rev-vdW-DF2 gives a 6-atom Bi cluster on bare rutile TiO2(110) (unreacted with the surface) (remark: the same calculation in r2SCAN+rVV10 missed its lab check; depends on the slab's thickness; the flat form isn't level) an energy of the heaped or upright form less the flat-lying form of -1.35 eV.

DFT-PBEsol predicts that a 3-atom In cluster on the β-Si3N4(10-10) surface terminated by 4.5 NH2 and 4.5 NH per nm² (prior to any reaction with the substrate) (remark: the same calculation in r2SCAN+rVV10 missed its lab check; may include a change of the surface itself; the flat form isn't level) has an energy of the heaped or upright form less the flat-lying form of 0.14 eV.